| formula | space group | system | functional | remark | me* [m₀] | measured |
|---|---|---|---|---|---|---|
| rock-salt zinc monoxide | No. 225 | +1.6% equibiaxial strain in (001) | GLLB-SC | - | 0.22 | unstrained ZnO (P63mc): electron mass 0.25 m_e (bare mass, polaron effect removed, cyclotron resonance) |
| barium calcium zirconium oxide BaCaZr2O6 | No. 121 | constrained to the SrCaZr2O6 lattice | MS2 | - | 1.02 | - |
| lead mercury sulfide PbHg4S5 | No. 44 | +2% equibiaxial strain in (100) | DFT (PBE) | - | 0.56 | - |
| RbPb2PBr2 | No. 187 | - | WC | doubtful: the gap is so narrow that the bands may be inverted | 0.16 | - |